Calculated properties

formula & symmetry & method & Voigt–Reuss–Hill shear modulus [GPa] & isotropic Young's modulus in the Voigt–Reuss–Hill (VRH) scheme [GPa] & elastic stiffness c11 [GPa] & elastic stiffness c12 [GPa] & elastic stiffness c44 [GPa] \\
\hline
cubic perovskite AgMgF3 & Pm-3m & WC & 39.78 & 103.7 & 161.5 & 50.83 & 31.82 \\